Calculated properties

* Y₂S₃ [C2/m]: r2SCAN lowest optical phonon frequency at Γ (imaginary shown as negative) 86.10 cm⁻¹